First-principles data

Formula, Case, Functional, Remark, "Minimum removal energy over the sites sampled, any ligands coming from the surface [eV]"
"Si(111), with one Cl on each top Si atom, after replacing 5.2 Cl per nm² by F", "removal of one surface atom as SiF(g), 1.15 nm² cell", r2SCAN+rVV10, not checked against measurements; an upper bound, 6.16